Calculated properties

According to BLYP, a (100)-oriented monoclinic ordered W0.2Mo0.8 surface (#12) (6.5 Å thick film) has a vacuum work function of 3.47 eV. At the PBE+D3(BJ) level, monoclinic SnTiS3Se (#6) shows a DOS near E_F (about ±0.2 eV) of 0.234 states/eV per atom. At the GGA-PBEsol level, a (111)-oriented vacancy-ordered double perovskite WRb2Cl6 surface (#225) (17.0 Å thick film) shows a DOS near E_F (about ±0.2 eV) of 1.195 states/eV per atom. At the rSCAN level, a substitutional Cl impurity at the Se site in rhombohedral MnSe (#166) (substitution level 1/14) (remark: doubtful) shows a total magnetic moment per cell of 0.002 μ_B and a maximum site-projected spin moment of 4.259 μ_B. According to r2SCAN+rVV10, a substitutional vanadium impurity at the W site (next to 6 S) in trigonal ordered WS1.5Se0.5 (#156) (biaxial ε_∥ = +1% on (0001), doping level 1/8) has a substitution energy E_sub of -0.35 eV. According to SCAN, hexagonal Ir6YLuB3C (#187) (remark: doubtful: it includes the strain energy of another functional's geometry) has an energy relative to the composition-weighted average of LuYIr6B4 and LuYIr6C4 in their P6/mmm forms of -7.111 meV per atom. At the HSE level, a 2D form of ordered CrI1.5Br1.5 (remark: doubtful) shows an ionization energy of 7.02 eV. According to GGA-PBEsol, a substitutional Ag impurity at the Cu site in trigonal CuAl2 (#164) (+2% (0001) biaxial strain ({111} of the parent cubic lattice), 1 out of 9 replaced) has an a-axis length of 2.889 angstrom, a lattice parameter c of 6.148 angstrom, a mean dopant-site bond length (CN = 12) of 2.771 angstrom and a relative variation of the volume per atom of 0.781 %. According to GGA-PBE, the (10-10) facet of yuanjiangite (SnAu) (7.6 Å thick film) has a mean NN distance of 2.832 angstrom, a slab thickness between the outermost nuclei of 5.875 angstrom and a minimum interatomic distance of 2.825 angstrom. At the GGA-PBE level, Mg4Sn3SiN8 (P3m1) (remark: doubtful) shows an elastic stiffness coefficient c44 of 53.75 GPa, a Hill-averaged Poisson ratio of 0.287, a polycrystalline longitudinal sound velocity of 6.642 km/s, a transverse sound velocity v_t of the polycrystalline aggregate of 3.632 km/s and a θ_D from elastic constants of 506.4 K. At the GGA-PBE level, Pt3Ge (C2/m) shows a calculated VBM–CBM gap of 0.00 eV. At the PBE+D3(BJ) level, a 2D form of rhombohedral InSbSeTe2 (#160) (1-layer-thick film) (remark: doubtful) shows a conduction band minimum below the vacuum level of 4.27 eV. According to r²SCAN, a substitutional As impurity at the S site in trigonal ordered Cs0.5Li1.5S (#164) (substitution level 1/12) has a total magnetic moment per cell of 1 μ_B and a maximum site-projected spin moment of 0.356 μ_B. According to r²SCAN, a substitutional Ge impurity at the Sb site (site 1 of 2) in monoclinic In3As2Sb (#6) (substitution level 1/4) has a substitution energy E_sub of 0.87 eV. At the GGA-PBEsol level, tetragonal ordered Hf0.5Zr0.5N (#123) shows a θ_D from elastic constants of 576.0 K. According to LDA, a (010)-oriented monoclinic ordered PtGe0.5Si0.5 surface (#11) (5.5 Å thick film) has a vacuum work function of 5.04 eV. According to PBE+D3(BJ), a sheet of W3NbSe2Te6 (Pm) (2 layers) has a cleaving energy of 0.61 J/m². According to r²SCAN, a neutral Xe interstitial in HfWO5 (Pmc21) (28-atom cell) has a calculated max. energy gap near E_F of 2.554 eV and a calculated HOMO-LUMO energy gap ΔE_HL of 2.554 eV. Measurements on MoSi2 (I4/mmm) find a work function of 4.73 eV. According to GGA-PBEsol, a (001)-oriented α-MoSi2 surface (#139) (11.7 Å thick film) has a vacuum work function of 4.48 eV. In the lab, AlN (2H, P63mc) shows a band gap of 6.2 eV (direct). At the SCAN level, AlN (Fm-3m) shows a calculated VBM–CBM gap of 5.54 eV. At the GGA-PBEsol level, a (11-20)-oriented trigonal ordered Si0.5Ge0.25Sn0.25 surface (#156) (H-terminated 8.1 Å slab) shows a conduction band minimum below the vacuum level of 3.42 eV. According to AM05, monoclinic Ag2Mg (#12) has a DOS near E_F (about ±0.4 eV) of 0.300 states/eV per atom. According to GGA-PBEsol, monoclinic Ni2Co2Fe (#12) has a cell volume per atom of 10.6 Å³ per atom. At the MACE-MPA-0 (machine-learned potential) level, AlGa2BNP3 (Pm) shows a cell volume per atom of 15.9 Å³ per atom.